DFT results

DFT (r2SCAN) gives AlNi2MgY8 (Imm2) a resistivity times mean free path along worst axis of 51.8 ×10⁻¹⁶ Ω m².
DFT (r2SCAN) predicts that In3Zr7 (C2/m) has an interband ε2 (0.5 eV) of 91, an interband ε2 (0.75 eV) of 57, an interband ε2 (1 eV) of 40, an interband ε2 (1.25 eV) of 31, an interband ε2 (1.5 eV) of 29 and an interband ε2 (2 eV) of 21.
DFT (r2SCAN) gives SnBaO3 (R-3) a formation energy of -2.35 eV per atom.
DFT (r2SCAN) gives Ga4AuCa5 (P4/mmm) a wavelength (dip in reflectance) of 460 nm and a reflectance (dip in reflectance) of 47 %.
DFT (r2SCAN) predicts that Al6Ga2Mg (C2/m) has a states at the Fermi level per eV per atom of its element (Ga 4s) of 0.10, a states at the Fermi level per eV per atom of its element (Ga 4p) of 0.27 and a states at the Fermi level per eV per atom of its element (Al 3p) of 0.24.
DFT (r2SCAN) gives RuHf6Sb2 (P-62m) an electrons per atom (filled shells, Hf 5d) of 3.1, a band centre from the Fermi level (filled shells, Hf 5d) of -2.01 eV, an electrons per atom (filled shells, Ru 4d) of 7.3, a band centre from the Fermi level (filled shells, Ru 4d) of -2.73 eV, an electrons per atom (filled shells, Sb 5s) of 1.4 and a band centre from the Fermi level (filled shells, Sb 5s) of -10.55 eV.
DFT (r2SCAN) predicts that Mg3La2Ca (P4/mmm) has an interband ε2 (0.5 eV) of 79, an interband ε2 (0.75 eV) of 46, an interband ε2 (1 eV) of 33, an interband ε2 (1.25 eV) of 26, an interband ε2 (1.5 eV) of 23 and an interband ε2 (2 eV) of 17.
r²SCAN shifted to the HSE06 gap predicts that InHgLiF6 (P4_2nm) has an onset of direct absorption at 1 per μm of 5.04 eV, a calculated onset above band gap of 0.68 eV, an onset of direct absorption at 10 per μm of 6.13 eV, a direct absorption at 589 nm of 0.00 per μm and an efficiency of an ideal solar cell 0.5 μm thick by direct absorption of 0.0 %.
r²SCAN+rVV10 predicts that C6H14ClEuN10O7 (P-1) has an electrons per atom (filled shells, Eu 5d) of 1.1, a band centre from the valence band top (filled shells, Eu 5d) of -4.22 eV, an electrons per atom (filled shells, Eu 4f) of 6.2, a band centre from the valence band top (filled shells, Eu 4f) of -1.26 eV, an electrons per atom (filled shells, C 2p) of 2.2 and a band centre from the valence band top (filled shells, C 2p) of -6.09 eV.
DFT (r2SCAN) predicts that TaV4Fe5 (P4/mmm) has a wavelength (dip in reflectance) of 560 nm and a reflectance (dip in reflectance) of 47 %.
DFT (r2SCAN) gives Ga3O3N (R-3m) an electron density of states mass of 0.24 m_e, an effective density of conduction states at 300 K of 3e+18 per cm³, a distance to the next conduction band of 2.17 eV, a hole mass of 2.6 m_e, a hole density of states mass of 5.4 m_e and an effective density of valence states at 300 K of 3.2e+20 per cm³.
DFT (r2SCAN) predicts that Ti3MnSe6 (R-3) has a bulk over shear modulus of 1.38, a longitudinal sound speed of 4.34 km/s, a transverse sound speed of 2.64 km/s, a mean sound speed of 2.92 km/s, a Debye temperature of 314 K and a minimum lattice thermal conductivity of 0.70 W/(m K).